{"formula": "Mg₄Hg₂Se₄TeS", "sg": "Cm, monoclinic", "xc": "HSE12", "theoretical smallest direct gap [eV]": 1.661}